First-principles data

NASICON-type cesium zirconium phosphate by r2SCAN -> E(VB) − E(VB−1) 0.00 eV
La3RuPd2 in Cmmm by r2SCAN -> reflectivity (450 nm) 51 %, reflectivity (550 nm) 57 %, reflectivity (633 nm) 58 %, reflectivity (650 nm) 57 %
Sr2TiSnO6 in Fm-3m by r2SCAN + spin-orbit coupling -> spin-orbit split-off energy 0.018 eV, energy separation of the spin-split valence bands 0.00 meV, spin-splitting parameter α of the valence band 0.00 eV Å, conduction band spin-splitting energy 0.00 meV, k-linear conduction-band spin-splitting coefficient 0.00 eV Å
TlFeP₃O₉ in P1, no. 1 by r2SCAN+U -> CBM effective mass 12.00 m0
lanthanum gold indium selenide (La₂AuInSe₅) in Cmc2₁, no. 36 by r2SCAN+rVV10 -> average Bader charge of La 1.85 e, average Bader charge of Au -0.11 e, average Bader charge of In 1.17 e, average Bader charge of Se -0.95 e
Zr3PdPt2Al3 in P-62m by r2SCAN -> DOS(EF) (with SOC) 0.26 per eV per atom
C₁₂H₁₀Cl₂HgN₂ in P1̄, no. 2 by r2SCAN+rVV10 shifted to the HSE06 gap -> refractive index at 589 nm in a direction 32° from the a axis 1.71, n (λ = 589 nm, E at 15° to b) 2.01, principal refractive index at 589 nm (axis inclined 31° to c) 2.50
strontium trisulfide in P4̄2₁m, no. 113 by r2SCAN -> in-plane (ab) electron effective mass 0.65 m0, electron effective mass along c 3.5 m0